Computed values

GaAlN2 (Pm), +1.5% biaxial strain in the (100) plane
functional: DFT (PBEsol)
mean atomic volume: 9.1 Å³/atom